DFT results

r2SCAN meta-GGA predicts that Zn$_{i}$ in 4H-SiC (space group P6$_3$mc) (in the most stable geometry along its diffusion pathway) (remark: a rival form or path lies close; not checked against measurements) has a relaxation volume of the defect with charge 0 of 15.3 Å^3.
HSE06 on r2SCAN geometries gives an O atom (bonded to 1 In and 2 Ga; 2.79 Å from the defect) at an O vacancy holding one H (charge +1; as H on metal; the missing O was bonded to 2 In, 1 Ga and 1 Zn; nearest metals In at 2.0 Å, In at 2.2 Å, Ga at 2.3 Å, Zn at 2.9 Å and Ga at 3.3 Å) in amorphous In-Ga-Zn oxide (In:Ga:Zn = 3:1:2) (remark: such values missed their lab check; a learned potential made the glass) a NQCC C_Q for ¹⁷O of 5.49 MHz.
RPBE//rev-vdW-DF2 gives the reaction Al(C2H5)3* → Al(C2H5)2* + C2H5* on Al/Sc-terminated Al3Sc(111) precovered with 16.4 Al per nm² (1.16 nm² cell) a transition-state level on the energy profile, with the gas-phase reactant as zero of -0.09 eV and a change in apparent activation energy relative to the clean surface, both measured from the gas phase of -0.28 eV.
r2SCAN+rVV10 predicts that polar orthorhombic (Pca21) HfO2 ((011) film at -1% biaxial strain, single domain, axis 1 the long one and 3 along the polarization as counted from fluorite) (remark: not checked against measurements) has an e$_{33}$ of -1.39 C/m², an e$_{31}$ of -1.22 C/m², an e$_{32}$ of -1.35 C/m², an e$_{15}$ of -0.12 C/m² and an e$_{24}$ of 0.70 C/m².